Calculated properties

Task: estimate the optB88-vdW//rev-vdW-DF2 result for MoCp2Cl2 adsorbed on Mo(110) precovered with 5.7 CH3 per nm² (1.75 nm² surface supercell) (remark: the same calculation in rev-vdW-DF2 missed its lab check on clean surfaces; an adsorbed state may be short-lived).
Answer: binding energy to the surface (negative if bound) -1.19 eV

Q: What does r2SCAN + one-dimensional multiphonon theory with HSE06 coupling give for Cl on O's site in alpha-Al2O3 (space group R-3c) (net spin 1 μB at charge 0 and 0 μB at charge -1) (remark: one charge is never the lowest (negative U); such values missed their lab check badly, and real capture can be far faster)?
A: The electron capture cross-section σ<sub>n</sub> at 300 K via direct multiphonon emission, defect charge q = 0 before capture is 9.8e-16 cm².

Q: What does r2SCAN ΔSCF on HSE06 geometries give for a Ge atom (bonded to 1 Cl at 2.22 Å and 3 Ge at 2.43 to 2.55 Å; bonded to the added Cl; 0.8 Å into the Ge from the interface) at a Ge dangling bond (backed by three Ge) with added Cl (charge 0; 0.2 Å into the amorphous HfO2 from the interface) in a stack of HfO<sub>2</sub>/Ge(001) interface (remark: atoms' shifts narrowly missed their lab check; one small model of the interface; includes a wider rearrangement of the stack)?
A: The Ge 2p chemical shift relative to the same atom in the absence of the defect is 0.56 eV.

Q: What does ωB97M-V/SMD//B3LYP-D4 with 12 explicit outer waters and a learned potential's vibrations give for the aqueous conversion of [La(C2O4)2(H2O)4]⁻ (dodecahedral, singlet, ligand bound by 4 carboxyl O) to [La(C2O4)2(H2O)5]⁻ (square antiprismatic, singlet, ligand bound by 3 carboxyl O) (balanced by liquid water; ligand, in any protonation state: oxalate) (remark: not checked against measurements; unsure by about 10 kJ/mol)?
A: The standard Gibbs free energy change at 25 °C is 18.0 kJ/mol.

Q: What does r2SCAN ΔSCF give for an O atom (of a hydroxyl; neighbours Ga at 1.95 Å (which has 5 O), In at 2.16 Å (5 O); H at 0.975 Å; 0.98 Å from the defect) at interstitial H (charge +1; as a hydroxyl; nearest metals Ga at 2.4 Å, Ga at 2.4 Å, In at 2.8 Å, In at 2.9 Å and Ga at 3.0 Å) in amorphous oxide of In and Ga in the atomic ratio 1:1 (remark: a learned potential made the glass; includes a lasting rearrangement of the glass; without the cell's charged background, about 0.2 eV higher per unit of positive charge)?
A: The ΔE<sub>B</sub>(O 1s) with respect to the pristine-film O average is 1.18 eV.

Q: What does ωB97M-V/SMD//B3LYP-D4 give for the aqueous cleavage of the Si-O bond of SiF3-OSi(OH)3 (a cluster model of SiO2) by F⁻ (6 further explicit waters, etchant at 1 mol/L, associative path) (remark: this method missed its lab check; the change with temperature is unreliable)?
A: The largest free energy barrier at 80 °C measured from the reactants or any preceding minimum is 26.7 kJ/mol and the common logarithm of the transition-state theory (TST) rate per bond per second in 1 molar etchant at 80 °C is 8.9.

Task: estimate the HSE06 on r2SCAN+rVV10 geometries result for polar orthorhombic HfO<sub>2</sub> (space group 29) with cation-site Al at 12.5% and compensating O vacancies on 3.12% of the O sublattice (Hf<sub>28</sub>Al<sub>4</sub>O<sub>62</sub> SQS supercell, one configuration, matched to the polar phase's (001) plane at +2% biaxial strain, own lowest-energy orientation) (remark: not checked against measurements; a more distorted form of the stress-free polar phase is lower; the best-oriented polar phase is strongly distorted).
Answer: ΔE<sub>HOMO</sub> relative to the polar Pca2_1 film, aligned at the anions 0.00 eV and ΔE<sub>CBM</sub> vs polar Pca21 film (anion alignment) 0.02 eV

Q: What does rev-vdW-DF2//r2SCAN+rVV10 give for the etch step *TiF2 + HF(g) → *TiF2-F + H (on 1 F) (HF splitting its H-F bond; once the site has reacted with 2 HF) on adsorbate-free anatase TiO<sub>2</sub>(001) (surface unit cell of 1.28 nm²) (remark: not checked against measurements; a barrierless path may exist; a higher saddle may lie on the way; a lower path may exist; other bonds change too; the product isn't quite the equation's; the saddle may be that of another motion; the surface is metastable, as it has a lower form)?
A: The barrier height for the reverse reaction is 1.15 eV.

Q: What does r2SCAN+rVV10 give for the band of the antisymmetric C-H stretch of CH3 bonded to C (2 modes per cell) at the reacting site after the step Pt(MeCp)Me3 → Pt(MeCp)Me2* + Me* on (2×2)-O/Ru(0001), 0.25 ML in hcp hollow sites (1.0 nm² supercell) (remark: such values missed their lab check in r2SCAN+rVV10; the product may have lower forms)?
A: The mean harmonic wavenumber weighted by IR intensity is 3104 cm⁻¹, the anharmonic frequency (Morse estimate) is 2976 cm⁻¹ and the harmonic frequency with H replaced by D is 2299 cm⁻¹.

Q: What does DFT-r2SCAN give for an O atom (bonded to 2 Ga and 1 Zn; 3.06 Å from the defect) at an O vacancy (charge +2; the missing O was bonded to 1 In, 1 Ga and 1 Zn; nearest metals Zn at 2.2 Å, In at 2.4 Å, Ga at 2.7 Å, Ga at 3.2 Å and Ga at 3.8 Å) in amorphous 1:4:1 indium-gallium-zinc oxide (remark: such values missed their lab check; a learned potential made the glass)?
A: The C_Q (e²qQ/h) of ¹⁷O is 6.21 MHz and the EFG tensor asymmetry is 0.46.

Task: estimate the r2SCAN-D4//ωB97X-D3(BJ) result for the gas-phase dissociation S(OiPr)2 → S(OiPr) + OiPr (remark: not checked against measurements).
Answer: dissociation energy at 0 K 2.56 eV

Q: What does r2SCAN+rVV10 give for the RuO<sub>2</sub>(110)-supported Mn_3 cluster (bare support) (most stable cluster geometry obtained, surface reaction not included) (remark: this method missed its lab check; a much lower form may have been missed; rests on an intact structure that is metastable against reacting with the surface; the slab's magnetism may be an artefact; its magnetic state differs between methods)?
A: The energy gain per atom on clustering of isolated adatoms (positive if clustering is favorable) is -0.06 eV and the cluster binding energy per atom with respect to atoms in vacuum (> 0 if bound) is 3.85 eV.